crystal & space group & case & functional & remark & result \\
\hline
CaNi3Al2 & P6/mmm & Ba substituting for Ca, 1 in 6 & vdW-DF3-opt2 & doubtful: it includes the strain energy of another functional's geometry & substitution energy 1.1 eV \\
MoSi$_4$Ti & C2/m & (001) surface, 21.2 Å film & HSE06 & - & work function 4.3 eV \\
Ge$_2$PtZr$_2$ & P4/mbm & (100) surface, 9.8 Å film & HISS & doubtful: it includes the strain energy of another functional's geometry & surface energy 1.8 J/m² \\
Au$_7$Cu$_2$ & P$\bar{3}$1m & - & r²SCAN & - & density of states within about 0.4 eV of the Fermi level 0.255 states/eV per atom \\